Computed values

Q: What does r2SCAN-L give for TaMoCN (P63mc) (P3m1 ordering, 25% unlike pairs) (remark: doubtful: it includes the strain energy of another functional's geometry)?
A: The relative energy vs. the P3m1 ordering with 12% heteroatomic pairs is 19.19 meV/atom.